First-principles data

With revTPSS, we obtain for NbTiSr2O6 (space group P4/mmm, No. 123) (+3% biaxial (001) strain at constant perpendicular cell length) a near-Fermi-level density of states (DOS, window half-width ≈ 0.2 eV) of 0.232 states/eV per atom.
Calculations on ZrN (space group P63/mmc) with revPBE (remark: doubtful) yield a near-Fermi-level density of states (DOS, window half-width ≈ 0.2 eV) of 0.426 states/eV per atom and an avg. Fermi velocity v_F of 6.135 10⁵ m/s.
Calculations on Ti2SSe3 (space group P3m1, No. 156) with PBEsol (remark: doubtful) yield a near-Fermi-level density of states (DOS, window half-width ≈ 0.2 eV) of 0.313 states/eV per atom.
Calculations on In2PSb (space group R3m, No. 160) (under an applied pressure of 8 GPa) with WC yield a near-Fermi-level density of states (DOS, window half-width ≈ 0.2 eV) of 0.038 states/eV per atom.
With r²SCAN, we obtain for Nb5C2N3 (space group R-3m, No. 166) (remark: doubtful) a near-Fermi-level density of states (DOS, window half-width ≈ 0.2 eV) of 0.391 states/eV per atom.
Calculations on MoWP2I2 (space group P-6m2, No. 187) with LDA (VWN) yield a near-Fermi-level density of states (DOS, window half-width ≈ 0.2 eV) of 0.632 states/eV per atom.
With SCAN, we obtain for TaRuO4 (space group Cmmm, No. 65) a near-Fermi-level density of states (DOS, window half-width ≈ 0.2 eV) of 0.309 states/eV per atom, a near-E_F spin polarization of -72.84 % and a largest local spin magnetic moment μ_spin of 0.858 Bohr magnetons.
With RPBE, we obtain for FeAgLiTe2 (space group C2/m, No. 12) (remark: not the ground state) a near-Fermi-level density of states (DOS, window half-width ≈ 0.2 eV) of 0.734 states/eV per atom, a near-E_F spin polarization of -62.61 % and a largest local spin magnetic moment μ_spin of 2.813 Bohr magnetons.
With PBE, we obtain for MnP-type FeP (space group Pnma) (-3% biaxial strain in the (010) plane) (remark: doubtful) a near-Fermi-level density of states (DOS, window half-width ≈ 0.2 eV) of 0.497 states/eV per atom and a strain energy of 27.54 meV/atom.
Calculations on Ni3N (space group P6322) with AM05 yield a near-Fermi-level density of states (DOS, window half-width ≈ 0.2 eV) of 0.598 states/eV per atom.
Calculations on WZrS2 (space group Pmm2, No. 25) (uniaxial [010] strain of -1%) with rev-vdW-DF2 yield a near-Fermi-level density of states (DOS, window half-width ≈ 0.2 eV) of 0.521 states/eV per atom, an avg. Fermi velocity v_F of 4.800 10⁵ m/s and a stress along the uniaxial loading direction (positive for tension) of -2.443 GPa.
With SCAN, we obtain for PbGe2C (space group P3m1, No. 156) (under an applied pressure of 4 GPa) a near-Fermi-level density of states (DOS, window half-width ≈ 0.2 eV) of 0.426 states/eV per atom and an avg. Fermi velocity v_F of 7.807 10⁵ m/s.
With PBE+D3(BJ), we obtain for 3R-NbS2 (+1.5% [0001]/[11-20] shear strain) a near-Fermi-level density of states (DOS, window half-width ≈ 0.2 eV) of 0.858 states/eV per atom, an avg. Fermi velocity v_F of 2.494 10⁵ m/s, a strain energy of 0.167 meV/atom and a shear stress τ of 0.198 GPa.
With PW91, we obtain for simple cubic Si a near-Fermi-level density of states (DOS, window half-width ≈ 0.2 eV) of 0.427 states/eV per atom and an avg. Fermi velocity v_F of 13.09 10⁵ m/s.
Calculations on NbHfO4 (space group P-4m2, No. 115) with LAK yield a near-Fermi-level density of states (DOS, window half-width ≈ 0.2 eV) of 0.680 states/eV per atom.
Calculations on CuCrSeTe (space group P3m1, No. 156) (uniaxial [0001] strain of +1.6%) with PBEsol yield a near-Fermi-level density of states (DOS, window half-width ≈ 0.2 eV) of 0.273 states/eV per atom, an avg. Fermi velocity v_F of 3.235 10⁵ m/s, a near-E_F spin polarization of 69.89 %, a largest local spin magnetic moment μ_spin of 2.928 Bohr magnetons and a strain energy of 0.722 meV/atom.
Calculations on ZnSe2 (space group P63/mmc, No. 194) with LDA (remark: doubtful) yield a near-Fermi-level density of states (DOS, window half-width ≈ 0.2 eV) of 0.686 states/eV per atom.
With WC, we obtain for AlB2-type YB2 (space group P6/mmm, No. 191) a near-Fermi-level density of states (DOS, window half-width ≈ 0.2 eV) of 0.329 states/eV per atom and an avg. Fermi velocity v_F of 6.011 10⁵ m/s.
With PBE, we obtain for Cu2NiIr2Ru3 (space group C222, No. 21) a near-Fermi-level density of states (DOS, window half-width ≈ 0.2 eV) of 1.186 states/eV per atom.
With WC, we obtain for rock-salt InAs (space group Fm-3m, No. 225) (uniaxial [110] strain of -1.6%) a near-Fermi-level density of states (DOS, window half-width ≈ 0.2 eV) of 0.553 states/eV per atom and an avg. Fermi velocity v_F of 8.485 10⁵ m/s.
With LDA (VWN), we obtain for β′-AgZn a near-Fermi-level density of states (DOS, window half-width ≈ 0.2 eV) of 0.240 states/eV per atom.
With LDA, we obtain for MnP-type WP (space group Pnma) a near-Fermi-level density of states (DOS, window half-width ≈ 0.2 eV) of 0.424 states/eV per atom.
With r2SCAN+rVV10, we obtain for HfWO4 (space group Cmmm, No. 65) (at the lattice parameters of WTiO4) a near-Fermi-level density of states (DOS, window half-width ≈ 0.2 eV) of 0.559 states/eV per atom.
Calculations on SnZnCu2O4 (space group P-3m1, No. 164) (-2.4% biaxial strain parallel to (0001)) with PBE (remark: doubtful: the smearing may have much effect on the result) yield a near-Fermi-level density of states (DOS, window half-width ≈ 0.2 eV) of 0.567 states/eV per atom and a largest local spin magnetic moment μ_spin of 0.003 Bohr magnetons.
With PBE, we obtain for PbSiGe6 (space group Amm2, No. 38) (uniaxial [010] strain of +0.8%) (remark: doubtful: the k-mesh, or the interpolation on it, may be too coarse) a near-Fermi-level density of states (DOS, window half-width ≈ 0.2 eV) of 0.090 states/eV per atom.
With PBEsol, we obtain for hcp Ir (space group P63/mmc) a near-Fermi-level density of states (DOS, window half-width ≈ 0.2 eV) of 1.165 states/eV per atom and an avg. Fermi velocity v_F of 5.458 10⁵ m/s.
With PBEsol, we obtain for Fe3Co (space group Cmmm) (+0.8% uniaxial strain along [100]) a near-Fermi-level density of states (DOS, window half-width ≈ 0.2 eV) of 0.886 states/eV per atom, an avg. Fermi velocity v_F of 3.184 10⁵ m/s, a near-E_F spin polarization of -7.47 %, a largest local spin magnetic moment μ_spin of 2.413 Bohr magnetons, a strain energy of 0.326 meV/atom and a stress along the uniaxial loading direction (positive for tension) of 1.301 GPa.
With AM05, we obtain for Sc3Ge2Cl (space group P-3m1, No. 164) a near-Fermi-level density of states (DOS, window half-width ≈ 0.2 eV) of 0.310 states/eV per atom.
With RPBE, we obtain for PdNiSi2 (space group P4mm) a near-Fermi-level density of states (DOS, window half-width ≈ 0.2 eV) of 0.309 states/eV per atom and an avg. Fermi velocity v_F of 6.045 10⁵ m/s.
Calculations on NiTiZr2Si4 (space group Pm, No. 6) (-2% biaxial strain parallel to (010)) with PBE yield a near-Fermi-level density of states (DOS, window half-width ≈ 0.2 eV) of 0.526 states/eV per atom.
With PBE, we obtain for HfTiSi (space group F-43m) a near-Fermi-level density of states (DOS, window half-width ≈ 0.2 eV) of 2.352 states/eV per atom, an avg. Fermi velocity v_F of 1.677 10⁵ m/s, a direction-averaged ω_p of 3.492 eV and a directionally averaged resistivity–mean free path product of 8.205 10⁻¹⁶ Ω m².
Calculations on ZnSnS2 (space group P4/mmm, No. 123) with PBEsol yield a near-Fermi-level density of states (DOS, window half-width ≈ 0.2 eV) of 0.223 states/eV per atom.